With r2SCAN meta-GGA, we obtain for trigonal CuW2 [P-3m1] a volume of 14.7 Å³/atom.